crystal, space group, system, theory, surface energy [J/m²]
LaZnPO(101) surface, P4/nmm, "outermost layer La, subsurface ZnO", r2SCAN, 0.89